Computed values

With RPBE on rescaled rev-vdW-DF2 geometries, we obtain for a single H-for-Si substitution in the terminating Ni/Si plane of NiSi(010) (b < a < c, H at the edge of the vacancy, including the vacancy formation energy) (remark: the same calculation in rev-vdW-DF2 missed its lab check on pure metals) an E_subst(H_Si) relative to ½ H2(g) and Si(s) of 0.52 eV and a segregation energy ΔE_seg referenced to a like site 5.0 Å beneath the surface (negative values favour this site) of -1.02 eV.
With r2SCAN meta-GGA, we obtain for oxygen-site arsenic in α-gallium oxide (R-3c) (+5 charge state, As relaxes to an interstitial-like position next to the vacated site) (remark: rough, as a distortion around the defect is nearly unstable) a longitudinal spring constant between arsenic and its 4th nearest gallium atom among the neighbors of its relaxed and initial positions of 2.8 eV/Å².
Calculations on a complex of gallium-site iron and gallium-site scandium in gallium nitride (charge 0, spin 5/2, about C1 symmetry, nucleus: Ga with 4 N at 1.93 to 1.96 Å, 3.21 Å from the atom with the most spin) with r2SCAN on HSE06 geometries yield a nuclear quadrupole coupling constant (NQCC) of gallium-69 of -4.31 MHz and a Voronoi atomic spin population ρ of 0.012 electrons.
Calculations on a surface O atom (bonded to 3 Hf, and to W of the adsorbate; 1.4 Å below the adsorbate-free surface's top heavy atom) beside the adsorbed product of the step O-W(NtBu)2(NMe2)* + H2O → O-W(NtBu)2(OH)* + HNMe2 (earlier: W(NtBu)2(NMe2)2 binds at O-H and loses NMe2 as HNMe2) on HfO2(-111) (monoclinic, hydroxylated, 2.3 terminal OH nm⁻² + 2.3 bridging OH nm⁻²) (areal coverage of 0.76 per square nanometer) with HSE06 ΔSCF on r2SCAN+rVV10 geometries (remark: its lab check passed, but had no case like this; the product may have lower forms) yield a BE(O 1s) relative to E_vac of the surface prior to adsorption (single-line experimental calibration) of 535.38 eV and an O 1s binding energy shift relative to the substrate peak of 0.19 eV.
Calculations on a complex of oxygen-site carbon and sodium in an interstitial position in α-quartz silica (P3221) (charge 0, spin 1/2, about C1 symmetry, nucleus: Si with 3 O at 1.61 to 1.62 Å and 1 C at 1.82 Å, 1.82 Å from the atom with the most spin) with DD-PBE0 on HSE06 geometries yield a Voronoi atomic spin population ρ of 0.013 electrons.
Calculations on an O atom (of a hydroxyl; neighbours Zn at 2.04 Å (which has 4 O), In at 2.21 Å (6 O), In at 2.27 Å (5 O); H at 0.981 Å; 0.98 Å from the defect) at interstitial H (charge +1; as a hydroxyl; nearest metals Zn at 2.4 Å, Zn at 2.5 Å, In at 2.6 Å, In at 2.7 Å and In at 2.9 Å) in a-InZnO (In:Zn = 2:1) (spectral broadening 1 eV, measured ZnO peak used as the energy calibration standard) with r2SCAN with half a core hole (remark: not checked against measurements; a learned potential made the glass) yield an O K-edge absorption intensity at the top of peak 1 of 3 (as a cross section) of 1.02 Mb, a σ_abs at O K-edge peak 2 of 3 of 1.33 Mb and an O K-edge XAS peak height (absolute cross section, 3rd of 3 peaks) of 0.38 Mb.
With PBEsol on HSE06 geometries, we obtain for a complex of a sulfur substitutional and a selenium substitutional in silicon (charge +1, spin 1/2, about C3v symmetry, nucleus: Si with 4 Si at 2.35 to 2.36 Å, 3.86 Å from the atom with the most spin, mean of 3 alike) (remark: probably depends on the cell's size; sensitive to the k-mesh) a Voronoi atomic spin population ρ of 0.006 electrons.
With PW6B95-D3(BJ)//ωB97X-D3(BJ), we obtain for the vapor-phase conversion of Ni(CO)3 into NiH(PH2)(CO)3 via PH3 oxidative addition (remark: the same calculation in ωB97M-V missed its lab check on activation energies; a far lower saddle may exist) a 298 K enthalpy of the transition structure for elementary step 2 of 2 on the singlet PES relative to infinitely separated reactants of 113.6 kJ mol⁻¹.
Calculations on the 6-cation-layer rutile (P42/mnm) TiO2(101) slab in vacuum (each face: 1 O sites substituted by 2 Cl per site, 2×1 cell, 50 Å²) with r2SCAN+rVV10 (remark: not checked against measurements; these methods wrongly put other TiO2 phases below rutile) yield an energy relative to bulk rutile (P42/mnm) and free HCl and H2O at 0 K of 243.5 meV per cation.
Calculations on a manganese substitutional in germanium (at the measured lattice, charge -1, spin 2, about Cs symmetry, nucleus: Ge with 3 Ge at 2.42 to 2.46 Å and 1 Mn at 2.46 Å, 2.46 Å from the atom with the most spin, mean of 2 alike) with PBEsol on HSE06 geometries (remark: the isotropic part lacks core polarization) yield a ⁷³Ge Fermi contact hyperfine interaction of 4.04 MHz and an anisotropic ⁷³Ge hyperfine coupling constant b (A∥ = a + 2b) of 0.32 MHz.
With r2SCAN meta-GGA, we obtain for an In atom (bonded to 5 O; to 6 O without the defect; 3.26 Å from the defect) at interstitial H (charge +1; as a hydroxyl; nearest metals Zn at 2.3 Å, In at 2.7 Å, Zn at 2.8 Å, In at 2.9 Å and Zn at 3.0 Å) in a-InZnO (In:Zn = 1:2) (remark: such values missed their lab check, which had only other elements; a learned potential made the glass; includes a lasting rearrangement of the glass) a quadrupole coupling constant C_Q of ¹¹⁵In of 178 MHz and an electric field gradient asymmetry parameter of 0.75.
Calculations on a 6-atom Nb cluster on bare GaAs(110) (lowest flat-lying form) with r2SCAN+rVV10 (remark: the flat form isn't level) yield a min. d(Nb–Nb), intracluster of 2.32 Å, a min. distance to a surface arsenic atom of 2.61 Å, a q_B(cluster) of 3.27 e, a Σm_Hirshfeld over the cluster atoms (spin only) of 0.0 μB and an adhesion energy of the cluster to the support, without cluster relaxation energy (positive = attractive) of 13.27 eV.
With r2SCAN meta-GGA, we obtain for an O atom (bonded to 4 In at 2.09 to 2.27 Å) in amorphous In-Ga-Zn-O (In:Ga:Zn = 10:1:1) (no defects, quench #7) (remark: such values missed their lab check; a learned potential made the glass) a ¹⁷O quadrupole coupling C_Q (eQV_zz/h) of 2.58 MHz and an electric field gradient asymmetry parameter of 0.56.
Calculations on GaN (P63mc) with Zr on 2.78% of the Ga sites (1.2×10²¹ cm⁻³) (periodic array of neutral dopants, at the undoped r2SCAN lattice, no spin-orbit coupling) with LAK on r2SCAN geometries (remark: the same calculation in HSE06 missed its lab check) yield a c-axis optical effective mass of the undoped host at the same electron density in the rigid-band approximation of 0.427 mₑ and a conductivity effective mass perpendicular to c (pristine host, rigid-band model, same electron density) of 0.478 mₑ.
Calculations on an O atom (bonded to 1 In, 1 Ga and 2 Zn; 3.53 Å from the defect) at an O vacancy (charge 0; the missing O was bonded to 1 Ga and 3 Zn; nearest metals Zn at 1.7 Å, Zn at 1.7 Å, Zn at 1.9 Å, Ga at 2.1 Å and Ga at 3.3 Å) in amorphous In-Ga-Zn-O (In:Ga:Zn = 1:3:6) with HSE06 on r2SCAN geometries (remark: such values missed their lab check; a learned potential made the glass) yield a ¹⁷O quadrupole coupling C_Q (eQV_zz/h) of 3.61 MHz.
With DD-PBE0 on HSE06 geometries, we obtain for silicon-site technetium in 4H-silicon carbide (P63mc) (4H polytype, charge +1, spin 1, on the quasi-cubic site of Si, about C3v symmetry, nucleus: C with 3 Si at 1.89 to 1.91 Å and 1 Tc at 1.97 Å, 1.97 Å from the atom with the most spin, mean of 3 alike) an A_iso(¹³C) of -11.4 MHz, a dipolar ¹³C hyperfine coupling constant T (A∥ = a_iso + 2T) of -1.14 MHz and a Voronoi atomic spin population ρ of 0.034 electrons.
With PBEsol on r2SCAN geometries, we obtain for rhenium diffusing interstitially in niobium disilicide (P6222) (remark: not checked against measurements) a 3D migration barrier of 1.38 eV and a highest saddle-point energy along the Re diffusion path relative to bulk Re of 5.48 eV.
Calculations on oxygen-site chlorine in cuprous oxide (Pn-3m) (N↑ − N↓ equivalent to 1 μB at q = 0 and 0 μB at q = -1, higher-lying local minimum at q = 0) with DD-r2SCAN (remark: it has rearranged away from the named sites; one charge is never the lowest (negative U); such barriers missed their lab check, and real ones can be far lower) yield a Marcus barrier height for electron trapping at the defect with charge 0 of 1.73 eV and a non-radiative hole-capture barrier by Marcus theory, starting from charge state -1 of 0.42 eV.
Calculations on the step Ru(acac)2(CO)2* → Ru(acac)(CO)2* + acac* on an Ru(0001) slab carrying 13.2 preadsorbed Al per nm² (1.59 nm² cell, acac: acetylacetonate) with harmonic transition-state theory on r2SCAN+rVV10//rev-vdW-DF2 (remark: the same calculation in rev-vdW-DF2 missed its lab check on clean surfaces' barriers; the surface itself rearranges; the search may have missed a lower arrangement of the layer; may be too fast, as any rise to the separated fragments isn't counted) yield a lg(k_fwd/s⁻¹) at 200 °C of 1.2, a lg(k_fwd/s⁻¹) at 300 °C of 3.3, a lg(k_fwd/s⁻¹) at 400 °C of 4.8 and a log₁₀ of the surface reaction probability per collision from the gas phase at 300 °C of 0.0.
With HSE06 on r2SCAN geometries, we obtain for a Zn atom (bonded to 4 O at 1.90 to 2.06 Å) in amorphous In-Ga-Zn-O (In:Ga:Zn = 2:1:3) (no defects, quench #3) (remark: such values missed their lab check; a learned potential made the glass) a ⁶⁷Zn quadrupole coupling constant (C_Q) of 38.6 MHz.
With r2SCAN meta-GGA, we obtain for a Ta atom (bonded to 5 N at 2.17 to 2.27 Å and 1 Ta at 2.85 Å; 2.1 Å from the defect's centre; 4.5 Å into the electrode from the electrode's other outer plane) at an N vacancy (4.4 Å into the electrode from the electrode's outer plane) in a stack of TaN(001)/amorphous HfO2/TaN(001) with an excess of 4.8 O atoms nm⁻² (remark: one small model of the interface; the stack has a lower, rebuilt form) a topological (Bader) charge of Ta in the ground state of 1.49 e.
With r2SCAN meta-GGA, we obtain for interstitial O in amorphous In-Ga-Zn oxide (In:Ga:Zn = 2:1:2) (remark: a learned potential made the glass; not checked against measurements; it may sooner change its charge at most sites; a lower hop is often missed) a standard deviation over sites of the lowest single-hop barrier (charge 0, the O-O bond passes to another pair of O) of 0.14 eV.
With r2SCAN meta-GGA, we obtain for an In atom (bonded to 5 O; to 6 O without the defect; 2.55 Å from the defect) at interstitial H (charge +1; as a hydroxyl; nearest metals In at 2.6 Å, In at 2.6 Å, In at 2.6 Å, In at 2.7 Å and In at 2.8 Å) in amorphous In2O3 (a-In2O3) (remark: such values missed their lab check, which had only other elements; a learned potential made the glass) a quadrupole coupling constant C_Q of ¹¹⁵In of -236 MHz and an electric field gradient asymmetry parameter of 0.83.
With ωB97M-V/C-PCM//B3LYP-D4 with no outer waters and a literature proton hydration energy, we obtain for the aqueous equilibrium [As(C4H3O6)(OH)3]⁻ ⇌ [As(C4H2O6)(OH)3]²⁻ + H⁺ (ligand, in any protonation state: L-tartrate) (remark: the same calculation in ωB97M-V/SMD missed its lab check) an ionisation constant pKa at 25 °C of 6.9.